formula & case & method & remark & A$_{iso}$(¹¹⁵In) [MHz] & ¹¹⁵In hyperfine coupling tensor principal component (smallest in magnitude) [MHz] & ¹¹⁵In hyperfine coupling tensor principal component (intermediate in magnitude) [MHz] & largest-magnitude principal value of the ¹¹⁵In hyperfine tensor [MHz] \\
\hline
amorphous InGaZnO_x (In/Ga/Zn molar ratio 1/2/1) & In atom (neighbours O at 2.14, 2.14, 2.17, 2.18 and 2.23 Å; nearest metal Zn at 2.88 Å; 4.31 Å from the defect) at an O vacancy holding one H (charge 0; as H on metal; the missing O was bonded to 2 In, 1 Ga and 1 Zn; nearest metals In at 1.7 Å, Zn at 1.9 Å, Ga at 2.5 Å, In at 2.7 Å and Zn at 3.9 Å) & HSE06 on r2SCAN geometries & not checked against measurements; a learned potential made the glass; this method's Ga and In couplings were 30 to 70% too small in two measured radicals; the isotropic part lacks core polarization; this form is never the stable one in HSE06 & 84.7 & 84.3 & 84.5 & 85.2 \\
amorphous In-Ga oxide (In:Ga = 1:2) & In atom (neighbours O at 2.01, 2.03, 2.05, 2.27 and 2.31 Å; nearest metal Ga at 3.00 Å; 5.1 Å from the defect) at an O vacancy (charge +1; the missing O was bonded to 3 Ga; nearest metals Ga at 1.8 Å, Ga at 2.0 Å, Ga at 2.2 Å, In at 3.3 Å and Ga at 3.4 Å) & HSE06 on r2SCAN geometries & not checked against measurements; a learned potential made the glass; this method's Ga and In couplings were 30 to 70% too small in two measured radicals; the isotropic part lacks core polarization; this form is never the stable one in HSE06 & 40.8 & 38.4 & 38.7 & 45.1 \\
amorphous phase of InGaZnO$_4$ (3 K/ps quench) & In atom (neighbours O at 2.11, 2.12, 2.22, 2.24 and 2.29 Å; nearest metal Zn at 3.00 Å; 4.64 Å from the defect) at an O vacancy (charge +1; the missing O was bonded to 1 In, 1 Ga and 2 Zn; nearest metals Ga at 1.9 Å, Zn at 2.0 Å, Zn at 2.3 Å, In at 2.5 Å and Zn at 3.0 Å) & HSE06 on r2SCAN geometries & not checked against measurements; a learned potential made the glass; this method's Ga and In couplings were 30 to 70% too small in two measured radicals; the isotropic part lacks core polarization; this form is never the stable one in HSE06 & 176 & 172 & 172 & 185 \\
amorphous In-Ga-Zn oxide (In:Ga:Zn = 5:1:6) & In atom (neighbours O at 2.09, 2.13, 2.19, 2.29, 2.45 and 2.54 Å; nearest metal Zn at 2.98 Å; 5.24 Å from the defect) at an O vacancy (charge +1; the missing O was bonded to 1 In and 3 Zn; nearest metals In at 2.0 Å, Zn at 2.4 Å, Zn at 2.5 Å, Zn at 2.7 Å and Zn at 3.7 Å) & LAK on r2SCAN geometries & not checked against measurements; a learned potential made the glass; the isotropic part lacks core polarization; this form is never the stable one in HSE06 & 35.3 & 33.5 & 33.6 & 38.9 \\